RPBE//rev-vdW-DF2 run on SiH3Cl* → SiH2Cl* + H* on W-precovered, Si-terminated tetragonal WSi2(112) (18.5 W/nm²), A = 1.24 nm² (remark: the surface itself rearranges; the layer rearranges into a higher form than its reference, and a lower one may exist; the layer is metastable; only an estimate, as no saddle converged; a reactant or product has no intact minimum) finished: energy of the transition state relative to the gas-phase reactant = -1.96 eV
rev-vdW-DF2 run on the reaction Ru(hfac)2(CO)2* → Ru(hfac)2(CO)* + CO* on Ru(0001) precovered with 13.2 Al per nm², 1.59 nm² cell, hfac: hexafluoroacetylacetonate (remark: this method missed its lab check on clean surfaces' barriers; the surface itself rearranges; the search may have missed a lower arrangement of the layer) finished: energy of the transition state relative to the gas-phase reactant = -2.42 eV
optB88-vdW//rev-vdW-DF2 run on surface reaction AlI3(ads) → AlI2(ads) + I(ads) on Al/Ni-terminated NiAl(110) initially covered with CO at 8.5 per nm², A = 0.94 nm² (remark: the same calculation in rev-vdW-DF2 missed its lab check on clean surfaces' barriers; any barrier to entering the layer is left out) finished: energy of the transition state relative to the gas-phase reactant = -0.06 eV
optB88-vdW//rev-vdW-DF2 run on reaction SiH3N(CH3)2* → N(CH3)2* + SiH3* on Ni/Si-terminated NiSi(111) precovered with 1.3 iPr-amd per nm², 1.54 nm² cell, iPr-amd: N,N'-diisopropylacetamidinate (remark: the same calculation in rev-vdW-DF2 missed its lab check on clean surfaces' barriers; only an estimate, as no saddle converged) finished: energy of the transition state relative to the gas-phase reactant = -0.48 eV
RPBE//rev-vdW-DF2 run on reaction N2H4* → 2 NH2* on Mo(110) precovered with 1.1 PhMe per nm², A = 1.75 nm² (remark: any barrier to entering the layer is left out) finished: energy of the transition state relative to the gas-phase reactant = -0.40 eV
RPBE//rev-vdW-DF2 run on reaction Ir(MeCp)(cod)* → Ir(cyclo[C(CH2)CHCHCHCH])(cod)* + H* on Ir(211) precovered with 7.7 O per nm², 1.82 nm² cell, cod: 1,5-cyclooctadiene finished: energy of the transition state relative to the gas-phase reactant = 2.61 eV
RPBE//rev-vdW-DF2 run on Si3H8* → SiH3SiH2* + SiH3* on Br-precovered, Si-terminated NbSi2(10-12) (6.5 Br/nm²), A = 1.53 nm² (remark: the surface itself rearranges; the layer rearranges into a higher form than its reference, and a lower one may exist; only an estimate, as no saddle converged) finished: energy of the transition state relative to the gas-phase reactant = 3.80 eV
RPBE//rev-vdW-DF2 run on reaction SiH3Cl* → SiH3* + Cl* on Si-terminated IrSi(011) (axes b < a < c) precovered with 19.1 Ir per nm², A = 1.57 nm² (remark: the path may rise further; only an estimate, as no saddle converged; a reactant or product has no intact minimum; further bonds break past the saddle) finished: energy of the transition state relative to the gas-phase reactant = 0.37 eV